DFT results

r²SCAN+rVV10 gives a single Ru adatom on Mo(110) with Sb in a quarter of its top layer (remark: this method missed its lab check on metal adatoms; the adatom is partly embedded, or the surface buckles under it; the added element's arrangement is assumed) an energy change on adsorbing an isolated atom on the surface (negative if bound) of -5.203 eV. GGA-PBEsol gives a single Ta adatom on Ru(0001) (remark: the same calculation in r2SCAN+rVV10 missed its lab check on metal adatoms) an energy change on adsorbing an isolated atom on the surface (negative if bound) of -8.624 eV. GGA-PBEsol gives Ru/W(110) (single adatom, 1.5% biaxial compression) (remark: the same calculation in r2SCAN+rVV10 missed its lab check on metal adatoms) an energy change on adsorbing an isolated atom on the surface (negative if bound) of -7.578 eV. RPBE gives a single Pt adatom on Pt(110)-(1×2), with missing rows (remark: the same calculation in r2SCAN+rVV10 missed its lab check on metal adatoms) an energy change on adsorbing an isolated atom on the surface (negative if bound) of -4.438 eV. RPBE gives a homoepitaxial Cu adatom on Cu(110) under 3% biaxial compressive strain (remark: the same calculation in r2SCAN+rVV10 missed its lab check on metal adatoms) an energy change on adsorbing an isolated atom on the surface (negative if bound) of -2.746 eV. GGA-PBEsol gives a single Cu adatom on Rh(111) under 3% of biaxial compression (remark: the same calculation in r2SCAN+rVV10 missed its lab check on metal adatoms) an energy change on adsorbing an isolated atom on the surface (negative if bound) of -3.364 eV. rev-vdW-DF2 predicts that a single N adatom on graphene (remark: not checked against measurements) has an energy change on adsorbing an isolated atom on the surface (negative if bound) of -0.816 eV. r²SCAN+rVV10 gives an individual Cu atom on the (10-10) surface of Co (remark: this method missed its lab check on metal adatoms) an energy change on adsorbing an isolated atom on the surface (negative if bound) of -3.657 eV. r²SCAN+rVV10 predicts that an isolated Cu adatom on single-layer MoS2 (remark: this method missed its lab check on metal adatoms) has an energy change on adsorbing an isolated atom on the surface (negative if bound) of -1.780 eV. r²SCAN+rVV10 predicts that an isolated Mo adatom on single-layer MoSe2 (remark: this method missed its lab check on metal adatoms; functionals disagree on its spin) has an energy change on adsorbing an isolated atom on the surface (negative if bound) of -0.966 eV. HSE06+D3(BJ)//r²SCAN+rVV10 gives a single Co adatom on Si(111), with one Cl on each top Si atom (remark: the same calculation in r2SCAN+rVV10 missed its lab check on metal adatoms; the adatom is metastable, as it's lower once it enters or rearranges the surface; it lies within the top layers, so is no ordinary adatom) an energy change on adsorbing an isolated atom on the surface (negative if bound) of -1.937 eV. RPBE predicts that a single Hf adatom on Ni(111) (remark: the same calculation in r2SCAN+rVV10 missed its lab check on metal adatoms) has an energy change on adsorbing an isolated atom on the surface (negative if bound) of -5.911 eV. GGA-PBEsol predicts that a homoepitaxial Ag adatom on Ag(111) under 1.5% biaxial compressive strain (remark: the same calculation in r2SCAN+rVV10 missed its lab check on metal adatoms) has an energy change on adsorbing an isolated atom on the surface (negative if bound) of -2.299 eV. GGA-PBEsol predicts that a single Cu adatom on Ta(110) with Al in a quarter of its top layer (remark: the same calculation in r2SCAN+rVV10 missed its lab check on metal adatoms; the added element's arrangement is assumed) has an energy change on adsorbing an isolated atom on the surface (negative if bound) of -3.893 eV. GGA-PBEsol gives a single Rh adatom on bare InAs(110) (remark: the same calculation in r2SCAN+rVV10 missed its lab check on metal adatoms; the adatom is metastable, as it's lower once it enters or rearranges the surface; it lies within the top layers, so is no ordinary adatom) an energy change on adsorbing an isolated atom on the surface (negative if bound) of -5.165 eV. GGA-PBEsol gives an Al adatom on Al(100) (remark: the same calculation in r2SCAN+rVV10 missed its lab check on metal adatoms) an energy change on adsorbing an isolated atom on the surface (negative if bound) of -3.303 eV. r²SCAN+rVV10 predicts that an individual Cu atom on the (111) surface of Pd (remark: this method missed its lab check on metal adatoms; the slab's magnetism may be an artefact) has an energy change on adsorbing an isolated atom on the surface (negative if bound) of -3.349 eV. rev-vdW-DF2 gives one Ta adatom on TiN(111) fully covered with NH at the bulk-continuation N sites (remark: the same calculation in r2SCAN+rVV10 missed its lab check on metal adatoms; the adatom is metastable, as it's lower once it enters or rearranges the surface; it has partly or wholly broken a bond of the surface; an idealized termination) an energy change on adsorbing an isolated atom on the surface (negative if bound) of -7.802 eV.